Simulation summary

* CoCuAl (F-43m), (110) surface, 5.9 Å film: PBEsol (remark: doubtful) D(E) averaged from about 0.2 eV below to about 0.2 eV above E_F 0.971 states/eV per atom, spin polarisation in the vicinity of the Fermi level -42.11 %, maximum atom-resolved spin moment 1.488 Bohr magnetons